## HgRuAs2 (R3m), on the lattice of PbRuAs2
DFT (PBE) results
density of states within about 0.2 eV of the Fermi level: 0.856 states/eV per atom
mean Fermi velocity: 3.428 10⁵ m/s